Computed values

## Sc4GeN3 (P63/mmc), (10-10) surface
DFT (r2SCAN) results
molecular H$_{2}$ adsorption energy (DFT, r2SCAN): -0.16 eV

## DyCu5Ga7 (Imm2)
DFT (r2SCAN) results
remark: 4f moments left out
total magnetic moment per atom: 0.0 μB/atom

## WMo2 (Fmmm), (001) surface
RPBE results
RPBE molecular adsorption energy of CO: -1.53 eV

## BeGa$_{32}$Sn$_{8}$Sb$_{16}$Te$_{8}$ (P1), non-spin-polarized
r2SCAN+rVV10 results
formation energy per atom: -0.2 eV atom⁻¹

## Zr$_{7}$Re(P$_{2}$O$_{7}$)$_{8}$ (P$\bar{1}$)
PBE0 results
calculated smallest direct band-gap energy E$_{g}$,dir: 5.09 eV
mass per unit volume: 3.10 g/cm^3
energy relative to competing phases: 10 meV atom⁻¹

## CuAu-ordered Ga$_{2}$SbAs (P$\bar{4}$m2)
r2SCAN+rVV10 results
mass per unit volume: 5.49 g/cm^3
energy relative to competing phases: 35 meV atom⁻¹
cohesive energy E$_{c}$: 3.27 eV atom⁻¹

## Ti2Nb3Mo4 (P-3m1), (01-13) surface
DFT (r2SCAN) results
surface energy per unit area: 2.7 J m⁻²

## Hf5C4N (Immm)
DFT (r2SCAN) results
average volume per atom: 12 Å³ per atom

## Hf$_{2}$CoAl$_{3}$ (P6$_{3}$/mmc)
DFT (r2SCAN) results
maximum atomic magnetic moment μ$_{max}$: 1.20 μ_B
μ_0M_s: 0.21 T
modulus of the electron spin polarization P(E$_{F}$): 68 %
energy of the lowest non-ferromagnetic order relative to the ferromagnetic state: 43 meV per magnetic atom

## Na$_{12}$Co$_{4}$NbO$_{4}$(CO$_{3}$)$_{4}$(PO$_{4}$)$_{3}$ (P1)
r2SCAN+U results
B$_{0}$: 67 GPa

## Ag8CrSb7S8 (P1)
r2SCAN+rVV10 results
average volume per atom: 24 Å³ per atom

## Ti4WIr3 (I4/mmm)
DFT (r2SCAN) results
shear modulus: 84 GPa
elastic modulus: 226 GPa